Computed values

monoclinic hafnium(IV) oxide in P2_1/c, no. 14, Ru_i defect, net spin moment: 1 μB for charge +1, 0 μB for charge 0 / DD-r²SCAN (remark: such values missed their lab check) / structural relaxation energy of the q = +1 state from the atomic positions of the q = 0 state 0.94 eV / Huang–Rhys factor in charge state +1, starting from the geometry of charge state 0 27 / effective vibrational energy ħΩ of the charge +1 state along the +1/0 configuration coordinate 28 meV / structural relaxation energy of the q = 0 state from the atomic positions of the q = +1 state 0.95 eV / Huang–Rhys factor in charge state 0, starting from the geometry of charge state +1 27 / effective vibrational energy ħΩ of the charge 0 state along the +1/0 configuration coordinate 28 meV
quartz (silicon(IV) oxide) in P3_221, no. 154, V_O defect, total magnetic moment 1 μB for q = +1 and 0 μB for q = 0, metastable configuration at q = +1 / HSE (remark: one charge is never the lowest (negative U); such values missed their lab check) / structural relaxation energy of the q = +1 state from the atomic positions of the q = 0 state 1.65 eV / Huang–Rhys factor in charge state +1, starting from the geometry of charge state 0 39 / effective vibrational energy ħΩ of the charge +1 state along the +1/0 configuration coordinate 36 meV / structural relaxation energy of the q = 0 state from the atomic positions of the q = +1 state 2.30 eV / Huang–Rhys factor in charge state 0, starting from the geometry of charge state +1 39 / effective vibrational energy ħΩ of the charge 0 state along the +1/0 configuration coordinate 54 meV